Calculated properties

Crystal, Symmetry, Functional, Result
CoY2B10, No. 55, DFT (r2SCAN), ωp 3.25 eV; square root of the mean-square Fermi velocity 4.72 ×10⁵ m/s; resistivity–mean free path product (ρλ) 23.2 ×10⁻¹⁶ Ω m²; smallest intraband plasma frequency 2.68 eV; max. plasma freq. 4.03 eV; electrical resistivity times electron mean free path (ρ·λ) for transport along the best axis 16.4 ×10⁻¹⁶ Ω m²
Sn2Ag2HfSc, No. 156, DFT (r2SCAN), average Bader volume per Sc atom 12.6 Å^3; average Bader volume per Hf atom 17.8 Å^3; average Bader volume per Ag atom 21.6 Å^3; average Bader volume per Sn atom 25.9 Å^3
MgZr4Zn5, P4/mmm, DFT (r2SCAN), zirconium 4d density of states at the Fermi energy per eV per zirconium atom 0.64; zinc 3d density of states at the Fermi energy per eV per zinc atom 0.008
AlMoHf2, No. 123, DFT (r2SCAN), calculated electronic band gap Eg with SOC included 0.00 eV